Ca2PtAu (Amm2) / r2SCAN / volume: 24 Å³ per atom
defect chalcopyrite manganese gallium selenide / r2SCAN / density: 4.81 g/cm³ / energy above competing phases: -17 meV/atom / cohesive energy: 3.50 eV/atom